Simulation summary

| crystal | system | method | remark | result |
|---|---|---|---|---|
| the aqueous half-reaction [RuO2F2(OH)]⁻ + H2O + 2 H⁺ + 2 e⁻ ⇌ [RuF2(OH)3(H2O)]⁻ | - | ωB97M-V/SMD//B3LYP-D4 with no outer waters | this method missed its lab check; the method's mean absolute error on like measurements is 0.49 V | standard-state reduction potential referenced to SHE 1.26 V |
| zinc blende AlN doped with 25% La on the cation sites | σ = 0, single SQS configuration, Al36La12N48 | HSE06 on r2SCAN+rVV10 geometries | not checked against measurements | energy relative to the wurtzite phase 107.2 meV per formula unit |